{"formula": "gaseous GaMe2(StBu)", "case": "name: (tert-butanethiolato)dimethylgallium", "xc": "ωB97M-V//ωB97X-D3(BJ)", "RMS radius of the excess-electron orbital in the relaxed anion [angstrom]": 2.3}
{"formula": "5-layer stack of BN in Ab Bc Ca Bc Ca stacking", "case": "sites lettered from the bottom, anions in capitals", "xc": "DFT-LDA", "remark": "not checked against measurements", "calculated electronic band gap [eV]": 4.01}
{"formula": "gaseous MoOS", "case": "name: oxosulfidomolybdenum", "xc": "ωB97M-V//ωB97X-D3(BJ)", "Mo 4d character of the vertically ionized orbital [%]": 48, "S 3p character of the vertically ionized orbital [%]": 36, "O 2p character of the vertically ionized orbital [%]": 10, "weight of the vertical-ionisation hole orbital outside the span of the occupied free-atom shells [%]": 6, "rms radius of the hole orbital for vertical ionization [angstrom]": 1.7}
{"formula": "clean RuAl(110) surface", "case": "Si atom (bonded to 3 H and Cl) of intact adsorbed SiH3Cl, coverage 1.00 per nm²", "xc": "RPBE ΔSCF on r2SCAN+rVV10 geometries", "remark": "its lab check passed, but had no case like this; at best metastable, as a reacted form is lower", "Si 2p3/2 core-electron binding energy (CEBE) from EF on a scale anchored to one measured line [eV]": 101.52}
{"formula": "V3B4", "sg": "Immm", "xc": "r2SCAN + Boltzmann transport", "remark": "this method missed its lab check", "a-axis phonon-limited resistivity at 373 K [μΩ·cm]": 12.1, "ρph along the b axis at 373 K [μΩ·cm]": 15.9, "phonon-limited electrical resistivity along c at 373 K [μΩ·cm]": 15.0, "directionally averaged electron-phonon resistivity at 373 K [μΩ·cm]": 14.1}
{"formula": "gaseous InCl3(CO)⁻", "case": "doublet, anion of: carbonyltrichloroindium", "xc": "ωB97X-D3(BJ)", "remark": "the ion is at best metastable", "distance from the indium centre to a ligand chlorine atom [angstrom]": 2.394, "In–C distance [angstrom]": 2.323, "smallest ∠(C–In–Cl) [°]": 107, "largest C–In–Cl bond angle [°]": 116, "θ_min(Cl–In–Cl) [°]": 108, "largest chlorine–indium–chlorine bond angle [°]": 109}
{"formula": "amorphous Al2O3 bearing 7.2 fluorine atoms per square nanometer", "case": "reaction HfCl4 → HfCl3* + Cl*, 1.11 nm² cell", "xc": "r2SCAN+rVV10", "remark": "this method missed its lab check on barriers; an unconfirmed saddle; one patch of a glass that a learned potential made; the slab has a lower form", "TS energy relative to separated reactants [eV]": -1.41}
{"formula": "Mo1 P1", "sg": "No. 187", "case": "free-standing wire, 0.44 nm across and running along [10-10],, 6 atoms per repeat, as Mo3P3", "xc": "r2SCAN meta-GGA", "remark": "partly reconstructed from the ideal cut; magnetic here, unlike the bulk, perhaps spuriously; another spin state competes", "maximum magnetic moment per atomic site [Bohr magnetons]": 0.49, "min. on-site moment μ_min (negative if antiparallel to μ_max) [Bohr magnetons]": -0.06, "net total of the atom-resolved magnetic moments (6-atom cell) [Bohr magnetons]": 0.79}
{"formula": "As1 Ga1", "sg": "No. 216", "case": "in tension along [100], other stresses relaxed", "xc": "DFT (PBEsol)", "tensile stress (true) at 28.8% extension [GPa]": 18.1, "tensile stress (true) at 30% extension [GPa]": 18.1, "tensile stress (true) at 31.2% extension [GPa]": 17.7, "tensile stress (true) at 32.5% extension [GPa]": 17.3}
{"formula": "the gas-phase ion-pair formation e⁻ + RhF(NH2) → Rh(NH2)⁺ + F⁻ + e⁻", "xc": "r2SCAN-D4//ωB97X-D3(BJ)", "remark": "not checked against measurements; a ground state's spin is unsure", "thermochemical threshold Eth(0 K) [eV]": 8.56}
{"formula": "Mo in place of one Ti atom 4.2 Å below the Al-terminated γ-TiAl(110) surface", "case": "indices of the four-atom cell", "xc": "rev-vdW-DF2", "remark": "this method missed its lab check on pure metals", "substitution energy of Mo for Ti relative to bulk Mo and bulk Ti [eV]": 0.32}
{"formula": "Ruddlesden–Popper (RP) compound Sr4Ti3O10", "case": "(001) film at +0.5% biaxial strain, space group Cmce, the ideal Ruddlesden-Popper cell's axes a ≤ b, single domain at 0 K and fixed strain", "xc": "DFT-LDA", "remark": "the same calculation in r2SCAN+rVV10 missed its lab check; functionals disagree on whether it's polar; its symmetry isn't settled", "effective dielectric constant perpendicular to the film plane over a ±1 MV/cm field range": 33.9, "out-of-plane ΔP at 1 MV/cm [μC/cm²]": 2.91, "energy density ∫E dP on charging to 1 MV/cm along the surface normal [J/cm³]": 1.45}
{"formula": "reaction 3 Mo(CO)6(g) + 1/3 Si3H8(g) → Mo3Si(s) + 18 CO(g) + 4/3 H2(g)", "xc": "ωB97M-V with measured sublimation enthalpies and rev-vdW-DF2's formation energy of the solid", "remark": "this method missed its lab check", "reaction enthalpy at 298 K [eV]": 4.96}
{"formula": "gas-phase dissociative electron attachment e⁻ + GeH3(SMe) → GeH3⁻ + SMe", "xc": "r2SCAN-D4//ωB97X-D3(BJ)", "remark": "not checked against measurements", "thermochemical threshold Eth(0 K) [eV]": 1.43}
{"formula": "the gas-phase ion-pair formation e⁻ + GeMe3(NHtBu) → GeMe3⁻ + NHtBu⁺ (rearranged) + e⁻", "xc": "r2SCAN-D4//ωB97X-D3(BJ)", "remark": "not checked against measurements", "thermochemical threshold Eth(0 K) [eV]": 7.15}
{"formula": "interstitial H in amorphous Ga-Zn oxide (Ga:Zn = 2:1)", "case": "mean over sites", "xc": "HISS + transition-state theory with r2SCAN prefactors", "remark": "a learned potential made the glass; not checked against measurements; in r2SCAN it would probably ionise first at some sites", "log10 hopping rate [s⁻¹], easiest (lowest-Ea) H hop among metals, charge -1, 100 °C": 1.2, "log10 hopping rate [s⁻¹], easiest (lowest-Ea) H hop among metals, charge -1, 250 °C": 4.6, "log10 hopping rate [s⁻¹], easiest (lowest-Ea) H hop among metals, charge -1, 400 °C": 6.4}
{"formula": "gas-phase reaction TaCl5(AsH3) → TaCl5 + AsH3", "xc": "a collision-limit estimate on ωB97M-V//PBE0-D3(BJ)", "remark": "not checked against measurements; at the collision or kT/h limit", "log10 of an upper bound on the high-pressure rate constant in s⁻¹ at 300 °C": 13.1}
{"formula": "rutile-based superlattice of TiO2 and SiO2 layered parallel to the (101) plane", "case": "1 and 1 cation planes in turn, stress-free, space group P21, the ideal rutile cell's axes, single domain at 0 K and fixed strain", "xc": "DFT-LDA", "remark": "the same calculation in r2SCAN+rVV10 missed its lab check; the cell is polar, so this may be a frozen ferroelectric's response; undoped rutile TiO2 comes out much too soft", "εr (E ⊥ layers, between ±1 MV/cm)": 34.8, "induced polarization P_ind (1 MV/cm, E ⊥ layers) [μC/cm²]": 2.99, "energy storage density (ESD) for a cross-plane field of 1 MV/cm [J/cm³]": 1.50}
{"formula": "Rh(111) under a methylated silica monolayer that faces it with 4 hydroxyl groups per Si8O12 cell", "case": "a model of a low-k dielectric", "xc": "r2SCAN+rVV10", "remark": "not checked against measurements; an idealized interface; one of the cells came out magnetic", "W_adh [J/m^2]": 0.366}
{"formula": "a free-standing (210) film of 8 cation layers cut from antipolar orthorhombic (Pbca) HfO2", "case": "indexed on a 10.0 × 5.2 × 5.0 Å cell, bare", "xc": "r2SCAN+rVV10", "remark": "not checked against measurements", "mean interplanar spacing of cation planes 1 and 2 over both film surfaces, indexed from each surface inwards [angstrom]": 1.272, "mean interplanar spacing of cation planes 2 and 3 over both film surfaces, indexed from each surface inwards [angstrom]": 2.228, "mean interplanar spacing of cation planes 3 and 4 over both film surfaces, indexed from each surface inwards [angstrom]": 1.466, "mean interplanar spacing of cation planes 4 and 5 over both film surfaces, indexed from each surface inwards [angstrom]": 2.116}
{"formula": "gas-phase reaction PCl2(OtBu) → PCl2 + OtBu", "xc": "r2SCAN-D4//PBE0-D3(BJ)", "remark": "not checked against measurements", "BDE_298 [kJ/mol]": 332.6}
{"formula": "gas-phase reaction MoF5(NEt2) → MoF5 + NEt2", "xc": "a collision-limit estimate on r2SCAN-D4//PBE0-D3(BJ)", "remark": "not checked against measurements", "log10 of an upper bound on the high-pressure rate constant in s⁻¹ at 200 °C": -4.0, "log10 of an upper bound on the high-pressure rate constant in s⁻¹ at 300 °C": 0.2, "log10 of an upper bound on the high-pressure rate constant in s⁻¹ at 400 °C": 3.2}
{"formula": "gas-phase reaction Al(CH3CH(CH2)CH3)2F → AlH(CH3CH(CH2)CH3)F + CH3C(CH2)CH3", "xc": "r2SCAN+rVV10//PBE0-D3(BJ)", "remark": "the same calculation in ωB97M-V missed its lab check", "ΔH_298K of reaction [kJ/mol]": 109.9}
{"formula": "diamond (C)", "case": "H_i–Mg_C, charge +1, Cs but nearly C3v symmetry, local vibrational mode: the only one, mainly a stretch of C-H", "xc": "r2SCAN meta-GGA", "remark": "rough, as the stretch pulls hard on its neighbours", "harmonic vibrational frequency [cm⁻¹]": 4116, "wavenumber ν̃ in the harmonic approximation for ²H on the defect's H site [cm⁻¹]": 2987, "harmonic frequency with ¹³C replacing one ¹²C atom 1.01 Å from the defect's H [cm⁻¹]": 4108}